Calculated properties

HSE06 hybrid DFT predicts that In2SnGeBr6 (No. 99) has a calculated Eg^dir of 1.00 eV, a calculated band-gap energy (incl. SOC) of 0.79 eV and a calculated min. direct gap (incl. SOC) of 0.80 eV.